DFT results

[r²SCAN+rVV10] pristine Cu(111), reaction RuO4 → RuO4* (between the inhibitors) at a full inhibitor layer of butylamine (bound by BuNH2 → C4H10N* + ½ H2; 6.1 per nm²), 1.48 nm² cell (remark: not checked against measurements; the top may be a constrained point on the way into the layer): apparent activation energy relative to the separated reactants = 0.40 eV
[optB88-vdW//r²SCAN+rVV10] pristine Ru(0001), reaction HfCp(NMe2)3 → C11H22HfN3* + H* (by C-H scission; HfCp(NMe2)3 = (cyclopentadienyl)tris(dimethylamido)hafnium) at a full inhibitor layer of butanethiol (bound by BuSH → C4H9S* + ½ H2; 5.7 per nm²), 1.57 nm² cell (remark: not checked against measurements; a surface atom is drawn up, over an unknown barrier; from a constrained structure, not a true saddle; the inhibitors move aside, over an unknown barrier): apparent activation energy relative to the separated reactants = 5.16 eV, activation energy Ea referenced to the adsorbed state = 6.07 eV, shift of the transition-state energy by the inhibitor, inhibited less uninhibited surface, each at its best site = 7.34 eV
[r²SCAN+rVV10] a-SiO2 with an OH site density of 4.1 sites/nm², reaction O-H* + Ru(EtCp)2 → O-Ru(EtCp)* + EtCpH (Ru(EtCp)2 = bis(ethylcyclopentadienyl)ruthenium) at a full inhibitor layer of trimethoxy(phenyl)silane (bound by SiPh(OMe)3 + H* → SiC8H11O2* + CH4O; 2.1 per nm²), 1.45 nm² cell (remark: not checked against measurements; one patch of a glass that a learned potential made; the slab has a lower form): apparent activation energy relative to the separated reactants = 2.07 eV, activation energy Ea referenced to the adsorbed state = 2.81 eV, reaction energy to the adsorbed products, relative to the separated reactants = 1.21 eV, ΔE_rxn (separated reactants → separated products) = 1.86 eV
[r²SCAN+rVV10] pristine W(110), reaction Ru(EtCp)2 → Ru(EtCp)* + EtCp* (Ru(EtCp)2 = bis(ethylcyclopentadienyl)ruthenium) at a full inhibitor layer of butylphosphonic acid (bound by BuPO3H2 → PC4H10O3* + ½ H2; 5.4 per nm²), less one molecule per cell,, 1.48 nm² cell (remark: not checked against measurements; from a constrained structure, not a true saddle; the inhibitors move aside, over an unknown barrier; the reference layer relaxed to a lower form): apparent activation energy relative to the separated reactants = 8.99 eV, activation energy Ea referenced to the adsorbed state = 9.56 eV, shift of the transition-state energy by the inhibitor, inhibited less uninhibited surface, each at its best site = 12.41 eV
[optB88-vdW//r²SCAN+rVV10] Cu2O(100) with 5.6 bridging OH per nm² (a model of copper's native oxide), reaction [C5H7O2]* + HfCl4 → Cl* + [C5H7O2]HfCl3* at a full inhibitor layer of acetylacetone (enol) (bound by Hacac + OH* → C5H7O2* + H2O; 2.8 per nm²), 1.43 nm² cell (remark: not checked against measurements; from a constrained structure, not a true saddle): apparent activation energy relative to the separated reactants = -0.05 eV, activation energy Ea referenced to the adsorbed state = 0.40 eV
[rev-vdW-DF2//r²SCAN+rVV10] a-Si3N4 surface bearing 4.3 NH2 groups and 4.3 NH groups per nm², reaction N-H* + Si2Cl6 → N-Si(SiCl3)Cl2* + HCl, 1.16 nm² cell (remark: r2SCAN+rVV10 missed its lab check on barriers; its edge-sharing tetrahedra may be unusually reactive; one patch of a glass that a learned potential made; the slab has a lower form): apparent activation energy relative to the separated reactants = -0.46 eV
[rev-vdW-DF2 on r²SCAN+rVV10 geometries] H-containing amorphous SiOCN (11 at.% H, simulated as Si40O40N18C10H14), reaction Si-O + H2 → Si-H + H-O of one molecule with one Si-O bond, at one 1.66 Å bond picked for a low product, with the attacked Si bonded to 2 O, 1 N and 1 C, and the leaving O to 2 Si at an angle of 172° to the bond (remark: barely checked against measurements; the glass is a bond-switching model; probably about 0.2 eV too low, to judge by coupled cluster on molecules): E(TS) − E(free molecule) − E(empty glass) = 2.17 eV, activation energy relative to the molecule's lowest-energy state next to the bond = 2.10 eV
[rev-vdW-DF2//r²SCAN+rVV10] TiN(100) (clean surface), reaction [C5H7O2]* + Zr(NMe2)4 → NMe2* + [C5H7O2]Zr(NMe2)3* (Zr(NMe2)4 = tetrakis(dimethylamido)zirconium) at a full inhibitor layer of acetylacetone (enol) (bound by Hacac → C5H7O2* + ½ H2; 3.4 per nm²), 1.78 nm² cell (remark: not checked against measurements; from a constrained structure, not a true saddle): apparent activation energy relative to the separated reactants = 3.66 eV
[HSE06-D3(BJ)//r²SCAN+rVV10] a-Al2O3 with an OH site density of 7.2 sites/nm², reaction O-H* + WCl5 → O-WCl4* + HCl at a full inhibitor layer of aniline (bound by aniline + OH* → C6H6N* + H2O; 4.5 per nm²), 1.11 nm² cell (remark: not checked against measurements; from a constrained structure, not a true saddle; one patch of a glass that a learned potential made; the slab has a lower form): apparent activation energy relative to the separated reactants = 2.56 eV, shift of the transition-state energy by the inhibitor, inhibited less uninhibited surface, each at its best site = 4.10 eV
[r²SCAN+rVV10] porous organosilicate glass (SiCOH) with two methyl groups to three Si (modelled as Si27C18O45H54), reaction Si-CH3 + HCl → Si-Cl + CH4 of one molecule with one Si-CH3 bond, at one 1.83 Å bond picked as typical, with the attacked Si bonded to 3 O and 1 C, and the leaving C to 3 H and 1 Si at angles of 110°, 110° and 112° to the bond (remark: barely checked against measurements; the glass is a bond-switching model; probably about 0.2 eV too low, to judge by coupled cluster on molecules): E(TS) − E(free molecule) − E(empty glass) = 1.65 eV, activation energy relative to the molecule's lowest-energy state next to the bond = 2.02 eV
[optB88-vdW//r²SCAN+rVV10] pristine Mo(110), reaction Mo(CO)6 → Mo(CO)5* + CO* at a full inhibitor layer of butanal (bound by butanal → C4H7O* + ½ H2; 5.9 per nm²), less one molecule per cell,, 1.54 nm² cell (remark: not checked against measurements): apparent activation energy relative to the separated reactants = 1.34 eV, activation energy Ea referenced to the adsorbed state = 1.90 eV, shift of the transition-state energy by the inhibitor, inhibited less uninhibited surface, each at its best site = 5.66 eV, reaction energy to the adsorbed products, relative to the separated reactants = -0.51 eV
[rev-vdW-DF2//r²SCAN+rVV10] a-HfO2 with an OH site density of 6.7 sites/nm², reaction O-H* + HfCp(NMe2)3 → O-Hf(C5H5)(NMe2)2* + HNMe2 (HfCp(NMe2)3 = (cyclopentadienyl)tris(dimethylamido)hafnium) at a full inhibitor layer of 1,3-dimethylimidazol-2-ylidene (bound by IMe + H* → C5H9N2*; 0.8 per nm²), 1.19 nm² cell (remark: not checked against measurements; one patch of a glass that a learned potential made; the top may be a constrained point on the way into the layer): apparent activation energy relative to the separated reactants = -0.71 eV, shift of the transition-state energy by the inhibitor, inhibited less uninhibited surface, each at its best site = 0.70 eV
[PBE0-D3(BJ) on r²SCAN+rVV10 geometries] organosilicate glass (SiCOH) with one methyl group to three Si (modelled as Si30C10O55H30), reaction Si-O + HF → Si-F + H-O of one molecule with one Si-O bond, at one 1.63 Å bond picked for a low product, with the attacked Si bonded to 3 O and 1 C, and the leaving O to 2 Si at an angle of 151° to the bond (remark: barely checked against measurements; the glass is a bond-switching model; probably about 0.2 eV too low, to judge by coupled cluster on molecules): E(TS) − E(free molecule) − E(empty glass) = 0.86 eV, activation energy relative to the molecule's lowest-energy state next to the bond = 0.85 eV
[rev-vdW-DF2//r²SCAN+rVV10] pristine Co(0001), reaction Hf(NMe2)4 → C8H23HfN4* + H* (by C-H scission; Hf(NMe2)4 = tetrakis(dimethylamido)hafnium) at a full inhibitor layer of (dimethylamino)trimethylsilane (bound by SiMe3(NMe2) → SiC5H14N* + ½ H2; 2.0 per nm²), less one molecule per cell,, 1.47 nm² cell (remark: not checked against measurements; an unconfirmed saddle): apparent activation energy relative to the separated reactants = -0.41 eV, activation energy Ea referenced to the adsorbed state = 0.61 eV
[r²SCAN+rVV10] In2O3 (amorphous), reaction In-O + H2O → In-OH + H-O of one molecule with one In-O bond, lowest found in a search over such bonds (remark: barely checked against measurements; a learned potential made the glass; probably about 0.2 eV too low, to judge by coupled cluster on molecules; the search is unsure in glasses with a metal; the molecule may have easier ways to react; the attacked bond doesn't fully break): E(TS) − E(free molecule) − E(empty glass) = 0.05 eV
[r²SCAN+rVV10] pristine Pt(111), reaction [C4H9S]* + Hf(NMe2)4 → NMe2* + [C4H9S]Hf(NMe2)3 (Hf(NMe2)4 = tetrakis(dimethylamido)hafnium) at a full inhibitor layer of butanethiol (bound by BuSH → C4H9S* + ½ H2; 5.4 per nm²), 1.67 nm² cell (remark: not checked against measurements; a surface atom is drawn up, over an unknown barrier; an inhibitor lifts off the surface, over an unknown barrier; from a constrained structure, not a true saddle): apparent activation energy relative to the separated reactants = 2.80 eV, activation energy Ea referenced to the adsorbed state = 3.42 eV
[r²SCAN+rVV10] wz-CoO(0001) with 5.7 bridging OH nm⁻², as a model of the native oxide on cobalt, reaction [C4H9S]* + Hf(NMe2)4 → NMe2* + [C4H9S]Hf(NMe2)3 (Hf(NMe2)4 = tetrakis(dimethylamido)hafnium) at a full inhibitor layer of butanethiol (bound by BuSH + OH* → C4H9S* + H2O; 5.7 per nm²), 1.40 nm² cell (remark: not checked against measurements; from a constrained structure, not a true saddle): apparent activation energy relative to the separated reactants = 7.07 eV, activation energy Ea referenced to the adsorbed state = 7.64 eV
[r²SCAN+rVV10] native-oxide model for ruthenium consisting of a disordered RuO2 layer on Ru(0001) with 3.8 OH per square nanometre, reaction Ru(tmm)(CO)3 → Ru(tmm)(CO)2* + CO (Ru(tmm)(CO)3 = tricarbonyl(trimethylenemethane)ruthenium) at a full inhibitor layer of bis(dimethylamino)dimethylsilane (bound by SiMe2(NMe2)2 + H* → SiC4H12N* + C2H7N; 1.9 per nm²), 1.57 nm² cell (remark: not checked against measurements; a spectator ligand has slipped on or left its metal; from a constrained structure, not a true saddle; one patch of a glass that a learned potential made; the constraint may raise the top; the true top may be higher): apparent activation energy relative to the separated reactants = 1.92 eV, activation energy Ea referenced to the adsorbed state = 2.58 eV, shift of the transition-state energy by the inhibitor, inhibited less uninhibited surface, each at its best site = 1.60 eV